Simulation summary

| Crystal | Space group | Functional | Result | observed |
|---|---|---|---|---|
| ZnAsS3 | C2/m, monoclinic | r²SCAN | conduction-band density of states effective mass 1.22 m₀; m*e along the lightest axis 0.42 m₀; heaviest principal electron mass 3.34 m₀; CB to CB+1 separation ΔE at the CBM k-point 0.51 eV; valence-band DOS effective mass 1.64 m₀; mh* along the lightest direction 0.57 m₀ | - |
| GaSi3P | Pmn21 | r²SCAN | conduction-band density of states effective mass 1.06 m₀; m*e along the lightest axis 0.31 m₀; heaviest principal electron mass 0.40 m₀; CB to CB+1 separation ΔE at the CBM k-point 0.03 eV; valence-band DOS effective mass 0.72 m₀; mh* along the lightest direction 0.24 m₀ | - |
| ZnBe3Te4 | P-43m | r²SCAN | conduction-band density of states effective mass 0.309 m₀; m*e along the lightest axis 0.34 m₀; heaviest principal electron mass 0.34 m₀; CB to CB+1 separation ΔE at the CBM k-point 0.23 eV; valence-band DOS effective mass 1.57 m₀; mh* along the lightest direction 0.473 m₀ | - |
| Li8ZrO6 | R-3, rhombohedral | r²SCAN | conduction-band density of states effective mass 10.69 m₀; m*e along the lightest axis 2.32 m₀; heaviest principal electron mass 10.74 m₀; CB to CB+1 separation ΔE at the CBM k-point 0.23 eV; valence-band DOS effective mass 4.58 m₀; mh* along the lightest direction 1.96 m₀ | - |
| beta-lithium metatitanate | C2/c, monoclinic | r2SCAN+rVV10 | conduction-band density of states effective mass 3.66 m₀; m*e along the lightest axis 1.71 m₀; heaviest principal electron mass 3.12 m₀; CB to CB+1 separation ΔE at the CBM k-point 0.27 eV; valence-band DOS effective mass 5.85 m₀; mh* along the lightest direction 1.11 m₀ | - |
| PbBi4Te7 | P-3m1, trigonal | r²SCAN | conduction-band density of states effective mass 0.27 m₀; smallest principal electron effective mass from r2SCAN 0.21 m₀; largest principal electron effective mass (r²SCAN) 1.06 m₀; CB to CB+1 separation ΔE at the CBM k-point 0.26 eV; valence-band DOS effective mass 0.18 m₀; mh* along the lightest direction 0.12 m₀ | electron mass = 0.29 m_e (298 K, effective carrier mass, strongly degenerate n-type, plasma-edge reflectivity) |
| vacancy-ordered double perovskite rubidium hexachlorozirconate | Fm-3m, cubic | r2SCAN+rVV10 | conduction-band density of states effective mass 9.73 m₀; m*e along the lightest axis 2.31 m₀; heaviest principal electron mass 2.31 m₀; CB to CB+1 separation ΔE at the CBM k-point 0.00 eV; valence-band DOS effective mass 7.73 m₀; mh* along the lightest direction 1.98 m₀ | - |
| AgMgScBr6 | P312, trigonal | r²SCAN | conduction-band density of states effective mass 11.97 m₀; m*e along the lightest axis 3.12 m₀; CB to CB+1 separation ΔE at the CBM k-point 0.15 eV; r²SCAN hole DOS mass mdh 6.57 m₀; mh* along the lightest direction 1.45 m₀; hole effective mass in the heaviest direction 1.78 m₀ | - |
| NaLiCdO2 | I212121 | r²SCAN | conduction-band density of states effective mass 0.38 m₀; m*e along the lightest axis 0.37 m₀; heaviest principal electron mass 0.40 m₀; CB to CB+1 separation ΔE at the CBM k-point 4.57 eV; valence-band DOS effective mass 5.44 m₀; mh* along the lightest direction 4.36 m₀ | - |
| KSnSeCl | Pmn21, orthorhombic | r2SCAN+rVV10 | conduction-band density of states effective mass 1.03 m₀; m*e along the lightest axis 0.15 m₀; CB to CB+1 separation ΔE at the CBM k-point 0.91 eV; valence-band DOS effective mass 1.03 m₀; mh* along the lightest direction 0.17 m₀; splitting between the top two valence bands at the VBM 0.74 eV | - |
| ordered Mg0.5Cd0.5O | Pna21, orthorhombic | r²SCAN | conduction-band density of states effective mass 0.29 m₀; m*e along the lightest axis 0.29 m₀; heaviest principal electron mass 0.31 m₀; CB to CB+1 separation ΔE at the CBM k-point 3.69 eV; valence-band DOS effective mass 10.02 m₀; mh* along the lightest direction 5.15 m₀ | - |
| orthorhombic calcium zirconium oxide | - | r²SCAN | conduction-band density of states effective mass 0.95 m₀; m*e along the lightest axis 0.82 m₀; heaviest principal electron mass 1.27 m₀; CB to CB+1 separation ΔE at the CBM k-point 0.15 eV; valence-band DOS effective mass 3.94 m₀; mh* along the lightest direction 1.37 m₀ | - |
| CsVI3 | Pm-3m | r2SCAN+rVV10 | conduction-band density of states effective mass 3.16 m₀; m*e along the lightest axis 1.29 m₀; heaviest principal electron mass 1.29 m₀; CB to CB+1 separation ΔE at the CBM k-point 0.13 eV; valence-band DOS effective mass 12.25 m₀; mh* along the lightest direction 3.10 m₀ | - |
| CsIO3 (cesium iodate) | I-43m, cubic | r2SCAN+rVV10 | conduction-band density of states effective mass 1.63 m₀; m*e along the lightest axis 0.61 m₀; heaviest principal electron mass 0.61 m₀; CB to CB+1 separation ΔE at the CBM k-point 0.00 eV; valence-band DOS effective mass 0.59 m₀; mh* along the lightest direction 0.62 m₀ | - |
| SrCaSi | Pnma | r2SCAN+rVV10 | conduction-band density of states effective mass 0.38 m₀; m*e along the lightest axis 0.12 m₀; heaviest principal electron mass 0.79 m₀; CB to CB+1 separation ΔE at the CBM k-point 0.82 eV; valence-band DOS effective mass 1.91 m₀; mh* along the lightest direction 0.43 m₀ | - |
| Tl6Si2O7 | R-3, rhombohedral | r²SCAN | conduction-band density of states effective mass 0.73 m₀; m*e along the lightest axis 0.52 m₀; heaviest principal electron mass 1.49 m₀; CB to CB+1 separation ΔE at the CBM k-point 0.59 eV; valence-band DOS effective mass 6.09 m₀; mh* along the lightest direction 2.44 m₀ | - |
| GaSCl | Pnnm, orthorhombic | r2SCAN+D4 | conduction-band density of states effective mass 0.43 m₀; minimum interband spacing to the next-higher band over near-edge electron states 0.27 eV; m*e along the lightest axis 0.26 m₀; heaviest principal electron mass 0.64 m₀; CB to CB+1 separation ΔE at the CBM k-point 0.48 eV; valence-band DOS effective mass 4.53 m₀ | - |
| KAuO2 (potassium aurate) | Cmcm, orthorhombic | r²SCAN | conduction-band density of states effective mass 2.50 m₀; m*e along the lightest axis 0.60 m₀; heaviest principal electron mass 4.26 m₀; CB to CB+1 separation ΔE at the CBM k-point 0.08 eV; valence-band DOS effective mass 5.07 m₀; mh* along the lightest direction 1.07 m₀ | - |
| TlInBr2 | Pmma | r²SCAN | conduction-band density of states effective mass 0.44 m₀; m*e along the lightest axis 0.20 m₀; heaviest principal electron mass 0.36 m₀; CB to CB+1 separation ΔE at the CBM k-point 0.98 eV; valence-band DOS effective mass 0.52 m₀; mh* along the lightest direction 0.19 m₀ | - |
| ordered BSe0.5S0.5 | R3m, rhombohedral | r2SCAN+rVV10 | conduction-band density of states effective mass 2.43 m₀; m*e along the lightest axis 0.35 m₀; heaviest principal electron mass 0.87 m₀; CB to CB+1 separation ΔE at the CBM k-point 1.02 eV; valence-band DOS effective mass 0.86 m₀; mh* along the lightest direction 0.26 m₀ | - |
| β-silver orthovanadate | - | r2SCAN+rVV10 | conduction-band density of states effective mass 0.66 m₀; m*e along the lightest axis 0.66 m₀; heaviest principal electron mass 0.67 m₀; CB to CB+1 separation ΔE at the CBM k-point 1.62 eV; valence-band DOS effective mass 4.31 m₀; mh* along the lightest direction 1.51 m₀ | - |
| Na2CrAs | Cmcm | r2SCAN+rVV10 | conduction-band density of states effective mass 0.63 m₀; m*e along the lightest axis 0.21 m₀; heaviest principal electron mass 2.36 m₀; CB to CB+1 separation ΔE at the CBM k-point 0.52 eV; valence-band DOS effective mass 0.99 m₀; mh* along the lightest direction 0.58 m₀ | - |
| GaGeP | Pmn21, orthorhombic | r²SCAN | conduction-band density of states effective mass 0.98 m₀; m*e along the lightest axis 0.22 m₀; heaviest principal electron mass 0.28 m₀; CB to CB+1 separation ΔE at the CBM k-point 0.00 eV; valence-band DOS effective mass 0.42 m₀; mh* along the lightest direction 0.08 m₀ | - |
| Cd7Se6Cl2 | P-4m2 | r2SCAN+rVV10 | conduction-band density of states effective mass 0.14 m₀; m*e along the lightest axis 0.13 m₀; heaviest principal electron mass 0.17 m₀; CB to CB+1 separation ΔE at the CBM k-point 1.08 eV; valence-band DOS effective mass 2.35 m₀; mh* along the lightest direction 0.66 m₀ | - |
| RbLaPdO3 | C2/m | r²SCAN | conduction-band density of states effective mass 1.74 m₀; m*e along the lightest axis 0.18 m₀; heaviest principal electron mass 31.69 m₀; CB to CB+1 separation ΔE at the CBM k-point 0.25 eV; valence-band DOS effective mass 6.67 m₀; mh* along the lightest direction 1.26 m₀ | - |
| NaBiO2 | C2/c, monoclinic | r²SCAN | conduction-band density of states effective mass 0.45 m₀; m*e along the lightest axis 0.28 m₀; heaviest principal electron mass 0.85 m₀; CB to CB+1 separation ΔE at the CBM k-point 1.61 eV; valence-band DOS effective mass 1.08 m₀; mh* along the lightest direction 0.45 m₀ | - |
| CaZr(BO3)2 | R-3 | r²SCAN | conduction-band density of states effective mass 4.41 m₀; m*e along the lightest axis 1.86 m₀; heaviest principal electron mass 3.41 m₀; CB to CB+1 separation ΔE at the CBM k-point 0.49 eV; valence-band DOS effective mass 5.09 m₀; mh* along the lightest direction 1.84 m₀ | - |
| LiLaSiS4 | Ama2, orthorhombic | r2SCAN+rVV10 | conduction-band density of states effective mass 1.13 m₀; m*e along the lightest axis 0.89 m₀; heaviest principal electron mass 2.12 m₀; CB to CB+1 separation ΔE at the CBM k-point 0.48 eV; valence-band DOS effective mass 1.45 m₀; mh* along the lightest direction 1.08 m₀ | - |
| CsYZnTe3 | Cmcm | r2SCAN+rVV10 | conduction-band density of states effective mass 1.16 m₀; m*e along the lightest axis 0.23 m₀; heaviest principal electron mass 4.83 m₀; CB to CB+1 separation ΔE at the CBM k-point 0.43 eV; valence-band DOS effective mass 0.75 m₀; mh* along the lightest direction 0.19 m₀ | - |
| LaSnI5 | Cmcm, orthorhombic | r2SCAN+rVV10 | conduction-band density of states effective mass 0.74 m₀; m*e along the lightest axis 0.19 m₀; CB to CB+1 separation ΔE at the CBM k-point 0.55 eV; valence-band DOS effective mass 0.79 m₀; mh* along the lightest direction 0.30 m₀; hole effective mass in the heaviest direction 7.82 m₀ | - |
| CsHgCl3 | I4/mmm, tetragonal | r2SCAN+rVV10 | conduction-band density of states effective mass 0.72 m₀; m*e along the lightest axis 0.58 m₀; heaviest principal electron mass 0.73 m₀; CB to CB+1 separation ΔE at the CBM k-point 4.71 eV; valence-band DOS effective mass 1.51 m₀; mh* along the lightest direction 0.59 m₀ | - |
| LuSI | Pmmn, orthorhombic | r2SCAN+D4 | conduction-band density of states effective mass 1.00 m₀; minimum interband spacing to the next-higher band over near-edge electron states 0.27 eV; m*e along the lightest axis 0.34 m₀; heaviest principal electron mass 2.72 m₀; CB to CB+1 separation ΔE at the CBM k-point 0.39 eV; valence-band DOS effective mass 0.77 m₀ | - |